Crystal, Space group, System, Method, Remark, ²⁷Al CQ [MHz], ∫(ρ↑ − ρ↓) dV over the atom's Voronoi cell [electrons]
wurtzite AlN, P63mc, "Li on Al's site next to interstitial H, charge +1, spin 1, about Cs symmetry, nucleus: Al with 4 N at 1.86 to 1.94 Å and 1 Li at 2.54 Å, 1.94 Å from the atom with the most spin, mean of 2 alike", r2SCAN on HSE06 geometries, the ground state is unsure, 8.18, -0.001